Q: What does DFT-r2SCAN give for CaMgSn2P4O16 [C2/m]?
A: The median energy of the optical transitions is 12.46 eV and the energy of mixing from CaSnP2O8 and MgSnP2O8 in the C2/m structure is 22.02 meV/atom.

Task: estimate the r2SCAN+rVV10 result for VSe$_{2}$H [R3m].
Answer: median energy of the optical transitions 3.418 eV

Task: estimate the DFT-HSE06 result for SnSeTe [C2].
Answer: median energy of the optical transitions 2.321 eV

Task: estimate the DFT-HSE06 result for CsHg$_{2}$TlTeSe$_{3}$ [P1].
Answer: median energy of the optical transitions 4.833 eV

Q: What does AK13 give for Sn$_{2}$MgO$_{3}$ [Pmn2$_{1}$]?
A: The median energy of the optical transitions is 5.175 eV.

Task: estimate the DFT-HSE06 result for Sr$_{2}$HfZrO$_{6}$ [P4/m].
Answer: median energy of the optical transitions 9.920 eV

Task: estimate the DFT-r2SCAN result for BaSr$_{3}$SnS$_{5}$ [Cm].
Answer: median energy of the optical transitions 5.045 eV

Q: What does G0W0+BSE give for TeSeO$_{4}$ [Pmc2$_{1}$]?
A: The median energy of the optical transitions is 6.759 eV.

Task: estimate the GW (G0W0 from HSE06) result for Sr$_{3}$Nb$_{2}$O$_{8}$ [R$\bar{3}$m].
Answer: median energy of the optical transitions 10.48 eV

Q: What does DFT-HSE06 give for ordered CdSe$_{0.125}$Te$_{0.875}$ [Pmm2]?
A: The median energy of the optical transitions is 5.102 eV.

Q: What does CAM-B3LYP give for HgZn$_{4}$SSe$_{4}$ [F222]?
A: The median energy of the optical transitions is 9.505 eV.

Q: What does DFT-PBEsol give for ordered MgTe$_{0.25}$Se$_{0.75}$ [Pm$\bar{3}$m]?
A: The median energy of the optical transitions is 5.055 eV and the energy of mixing from MgSe and MgTe in the Fm-3m structure is 43.43 meV/atom.